According to r2SCAN+rVV10, aniline adsorbed on β-Si3N4(0001) with 6.0 OH and 6.0 NH per nm² (coverage 0.67 per nm², intact) (remark: not checked against measurements; the surface is metastable, as it has a lower form) has an electronic adsorption energy ΔE<sub>ads</sub>, exothermic negative of -0.78 eV.
According to r2SCAN+rVV10, CH<sub>4</sub> on the bare In<sub>0.5</sub>Ga<sub>0.5</sub>As(110) surface (molecular adsorbate, areal density 0.69 nm⁻²) (remark: this method missed its lab check; the alloy is an ordered stand-in) has an electronic adsorption energy ΔE<sub>ads</sub>, exothermic negative of -0.22 eV.
According to RPBE-D3//r2SCAN+rVV10, O<sub>2</sub> adsorbed on α-cristobalite SiO<sub>2</sub>(101) with 4.9 F per nm² (molecular adsorbate, areal density 0.61 nm⁻²) (remark: not checked against measurements) has an electronic adsorption energy ΔE<sub>ads</sub>, exothermic negative of -0.10 eV.
According to ωB97M-V//r2SCAN+rVV10, RuCp2 adsorbed on Si(100)-(2×1), with one Cl on each dimer atom (molecular adsorbate, areal density 0.85 nm⁻²) (remark: not checked against measurements) has an electronic adsorption energy ΔE<sub>ads</sub>, exothermic negative of -0.61 eV.
At the ωB97M-V//r2SCAN+rVV10 level, HfBr<sub>4</sub> on the hydroxylated (-111) facet of monoclinic-phase HfO<sub>2</sub> bearing both terminal (2.3 nm⁻²) and bridging (2.3 nm⁻²) OH (molecular adsorbate, areal density 0.76 nm⁻²) (remark: not checked against measurements; at best metastable, as a reacted form is lower in r2SCAN+rVV10; a bond of the surface opens) shows an electronic adsorption energy ΔE<sub>ads</sub>, exothermic negative of -3.24 eV.
At the r2SCAN+rVV10 level, AlCl3 on clean NiSi(010) (Pnma setting, b the shortest axis) (adsorbed without dissociation, 0.89/nm²) (remark: not checked against measurements; the thin slab distorts; counts from the monomer, though the vapour can be largely dimers; the surface is metastable, as it has a lower form) shows an electronic adsorption energy ΔE<sub>ads</sub>, exothermic negative of -2.25 eV.
At the ωB97M-V//r2SCAN+rVV10 level, BF<sub>3</sub> adsorbed on a clean amorphous InGaZnO<sub>4</sub> surface (molecular adsorbate, areal density 0.86 nm⁻²) (remark: not checked against measurements; one small patch, and a learned potential made the glass) shows an electronic adsorption energy ΔE<sub>ads</sub>, exothermic negative of -1.90 eV.
At the r2SCAN+rVV10//rev-vdW-DF2 level, MoO<sub>2</sub>Cl on the Si-terminated (110) surface of Mo<sub>3</sub>Si (remark: the same calculation in rev-vdW-DF2 missed its lab check) shows an adsorbate binding energy (negative = attractive) of -4.52 eV and an E<sub>f</sub> (vs. Mo(s), HCl(g), H<sub>2</sub>O(g), H<sub>2</sub>(g)) of -2.57 eV.
At the rev-vdW-DF2 level, CH4 adsorbed on Si-terminated HfSi(210) (axes b < c < a) (remark: this method missed its lab check) shows an adsorbate binding energy (negative = attractive) of -0.30 eV.
According to r2SCAN+rVV10, AuMe3(PMe3) adsorbed on hydroxylated α-Al2O3(0001), with 15.3 bridging OH per nm² (molecular adsorbate, areal density 0.73 nm⁻²) (remark: not checked against measurements) has an electronic adsorption energy ΔE<sub>ads</sub>, exothermic negative of -1.10 eV.
At the rev-vdW-DF2 level, CH<sub>3</sub>C(CH<sub>3</sub>)NH_ads on tungsten (110) (remark: this method missed its lab check) shows an adsorbate binding energy (negative = attractive) of -2.28 eV and a formation energy E<sub>f</sub> with respect to gaseous CH<sub>4</sub>, NH<sub>3</sub> and H<sub>2</sub> of 0.84 eV.
At the vdW-DF2 level, acetone adsorbed on Ir(111), with a quarter layer of O in fcc hollows (2×2) (molecular adsorbate, areal density 0.98 nm⁻²) (remark: not checked against measurements) shows an electronic adsorption energy ΔE<sub>ads</sub>, exothermic negative of -0.68 eV.